Q: What does r2SCAN+rVV10 give for tetrakis(dimethylamido)hafnium adsorbed on a full inhibitor layer of trimethoxy(phenyl)silane (bound by SiPh(OMe)3 + H* → SiC8H11O2* + CH4O; 2.1 per nm²) on amorphous SiO2 with 4.1 OH per nm² (1.45 nm² cell) (remark: not checked against measurements; one patch of a glass that a learned potential made; the slab has a lower form)?
A: The adsorption energy for molecular (undissociated) adsorption, negative if favourable is -0.87 eV.

Task: estimate the r2SCAN+rVV10 result for a shorted capacitor of polar (Pca21) Hf0.5Zr0.5O2 (111) between Ru(0001) electrodes (6 cation planes thick, ordered alloy, hcp Ru strained to fit the film, abrupt single-domain model, polarization counted from cubic fluorite, polarized from bottom to top, with one added O atom just above cation plane 1 from the bottom (by its place in the cubic fluorite), one per 45 Å², neutral cell, planes counted from the interface that the polarization points away from) (remark: not checked against measurements; the defect is spread over several sites).
Answer: polar cation–anion offset (out of plane, cation plane no. 1) 0.34 Å, polar cation–anion offset (out of plane, cation plane no. 2) 0.15 Å, polar cation–anion offset (out of plane, cation plane no. 3) 0.14 Å, polar cation–anion offset (out of plane, cation plane no. 4) 0.15 Å, polar cation–anion offset (out of plane, cation plane no. 5) 0.15 Å and polar cation–anion offset (out of plane, cation plane no. 6) 0.19 Å